Simulation summary

formula & case & theory & remark & result \\
\hline
hydroxylated monoclinic HfO2(-111), with 2.3 terminal OH and 2.3 bridging OH per nm² & band of the bend of OH bonded to two Hf (the lower in wavenumber of 2 such; 2 modes per cell) at the reacting site before the step O-H* + SiCl4 → O-SiCl3* + HCl, 1.3 nm² cell & r2SCAN+rVV10 & such values missed their lab check in r2SCAN+rVV10 & mean harmonic wavenumber weighted by IR intensity 936 cm-1; harmonic frequency with H replaced by D 679 cm-1 \\
HCHO* → CH2* + O* on Rh(111) with 2.5 Me-amd per nm² & 1.57 nm² cell, Me-amd: N,N'-dimethylacetamidinate & rev-vdW-DF2 & not checked against measurements & energy of reaction with all species adsorbed separately -0.22 eV \\